## AgRhS<sub>2</sub> in Fd-3m
DFT-r2SCAN results
electronic contribution to the dielectric constant: 22.03
lowest zone-center optical phonon frequency: 40 cm-1
highest zone-centre vibrational frequency including the LO shift: 320 cm-1

## Pb<sub>2</sub>Ti<sub>3</sub>O<sub>8</sub> in C2/m
DFT-r2SCAN results
electronic contribution to the dielectric constant: 5.72